{"compound": "ordered Sr₀.₂₅Ca₀.₇₅Te₀.₇₅S₀.₂₅", "space_group": "Amm2", "method": "vdW-DF-cx", "ΔE_mix vs. Cmmm SrCa₃S₄ and Cmmm SrCa₃Te₄ [meV per atom]": 40.36}